Simulation summary

Q: What does r²SCAN give for BiYO4 (P21/c, No. 14)?
A: The G-modulus is 51 GPa and the E is 138 GPa.

Q: What does r2SCAN, of the electrons alone, at long wavelengths give for Ga4GeSb2Se (I-42m, No. 121)?
A: The birefringence magnitude is 0.049 and the refr. index is 3.847.

Task: estimate the r2SCAN+rVV10 result for Au4Ca5 (P21/c, No. 14).
Answer: magnetic moment per atom 0.0 μ_B/atom

Task: estimate the r²SCAN result for HgTi(AsO4)2 (C2/m).
Answer: bulk modulus B 49 GPa

Q: What does r²SCAN give for Ti2ScO5 (10-1) (C2/c, No. 15)?
A: The surface energy σ is 1.2 J m⁻².

Task: estimate the r2SCAN+rVV10 result for ScCa2O3 (01-12) (P-3m1, No. 164).
Answer: workfunction 3.0 eV

Q: What does DD-RSH-CAM with spin-orbit coupling give for Y2TeO6 (P212121)?
A: The calculated bandgap is 6.9 eV.

Q: What does r2SCAN+rVV10 give for plagionite (Pb5Sb8S17)?
A: The magnetic moment per atom is 0.0 μ_B/atom.

Q: What does r2SCAN+rVV10 give for AlCdSbSe (Pmn21, No. 31) (temperature: 300)?
A: The lattice thermal conductivity along the c axis at 300 K (BTE, r2SCAN) is 6.15 W/m-K.

Task: estimate the r²SCAN result for CrTiNbSe4 (Cm).
Answer: calculated bandgap 0.0 eV

Task: estimate the r²SCAN result for Pt5Ge (C2/m).
Answer: mean atomic volume 15 Å³ per atom

Task: estimate the r²SCAN result for GaMg2CuS4 (100) (Pmn21, No. 31).
Answer: surface energy σ 0.6 J m⁻²